DFT results

Task: estimate the rev-vdW-DF2 result for SiBrI2 adsorbed on Si-terminated C54-TiSi2(111).
Answer: shortest bond from adsorbate Si to surface Ti 2.57 Å, shortest bond from adsorbate Si to surface Si 2.80 Å, shortest bond from adsorbate I to surface Si 3.05 Å, Br-Si bond length within the adsorbate 2.31 Å and longest Si-I bond length within the adsorbate 2.63 Å

Task: estimate the HSE06 on r2SCAN geometries result for an In atom (bonded to 5 O at 2.09 to 2.15 Å) in amorphous InGaZnO4 of low density (5.24 g/cm³) (defect-free, quenched sample 7) (remark: such values missed their lab check, which had only other elements; a learned potential made the glass).
Answer: quadrupole coupling C_Q of ¹¹⁵In -169 MHz

Task: estimate the r2SCAN+rVV10 result for the polar Pca2₁ phase of Hf0.5Zr0.5O2 with 6.25 cat.% Ge (biaxially strained (+1%) (111) film, one Hf15Zr15Ge2O64 special quasi-random supercell, monodomain state, direction 1 the long axis and direction 3 the polar axis, with P measured from fluorite) (remark: not checked against measurements).
Answer: elastic constant C44 84 GPa, elastic constant C55 57 GPa and elastic constant C66 102 GPa

Task: estimate the scalar-relativistic Hartree-Fock result for a pair of neutral Li and O atoms in vacuum (lowest state found, E(AB) − E(A) − E(B)) (remark: not checked against measurements).
Answer: interaction energy (1.2 Å apart) 0.636 eV and interaction energy (1.3 Å apart) -0.529 eV

Task: estimate the rev-vdW-DF2 result for the reaction CH3N(CH3)CHO* → CH3N(CH3)CO* + H* on Cu(111) (remark: this method missed its lab check).
Answer: activation barrier from the adsorbed reactant 1.08 eV and energy of the transition state relative to the gas-phase reactant 0.44 eV

Task: estimate the optB88-vdW//rev-vdW-DF2 result for Co(CH2CHCH2)(CO)3(ads) on Co(0001) (remark: the same calculation in rev-vdW-DF2 missed its lab check on binding energies).
Answer: harmonic free energy of adsorption at 10 Pa (200 °C) -0.96 eV, harmonic free energy of adsorption at 10 Pa (300 °C) -0.66 eV and harmonic free energy of adsorption at 10 Pa (400 °C) -0.36 eV

Task: estimate the HSE06 on r2SCAN geometries result for an In atom (bonded to 5 O; 2.79 Å from the defect) at interstitial H (charge -1; as a hydroxyl; nearest metals Zn at 2.5 Å, Zn at 2.6 Å, In at 2.6 Å, In at 2.8 Å and Ga at 2.8 Å) in a-InGaZnO (In:Ga:Zn = 2:1:1) (remark: such values missed their lab check, which had only other elements; a learned potential made the glass; metals trap two of the electrons, and in HSE06 such forms are almost never as stable as charge +1; includes a lasting rearrangement of the glass).
Answer: quadrupole coupling C_Q of ¹¹⁵In 264 MHz

Task: estimate the ωB97X-D3(BJ) result for gaseous InMe3(OH2)⁺ (doublet, cation of: aquatrimethylindium).
Answer: largest C-In-O angle 97 degrees